## V2Mo5 [C2/m]
MACE-MPA-0 (machine-learned potential) results
lowest zone-centre optic mode frequency (negative when imaginary): 134.6 1/cm

## Cd$_7$STe$_6$ [R3m, #160]
Stillinger-Weber (force field) results
lowest zone-centre optic mode frequency (negative when imaginary): 23.02 1/cm

## Hf$_6$Zn$_4$CdSi [Cmmm, #65]
DFT (PBEsol) results
lowest zone-centre optic mode frequency (negative when imaginary): 81.30 1/cm

## ordered In$_{2.5}$Ga$_{0.5}$Se$_4$ [I$\bar{4}$, #82]
MACE-MPA-0 (machine-learned potential) results
lowest zone-centre optic mode frequency (negative when imaginary): 28.87 1/cm